First-principles data

[DFT (r2SCAN)] bcc Mo(100) under a thin melt-quenched SiO2 layer deposited with about 4 extra O atoms per nm², layer coverage 43 nm⁻², mean over 2 configurations, surface supercell area 159 Å² (remark: a learned potential made the layer; the bare face reconstructs in this cell): average interfacial Mo-O bond length (added atoms to substrate) = 2.13 angstrom, average interfacial Mo-Si bond length (added atoms to substrate) = 2.71 angstrom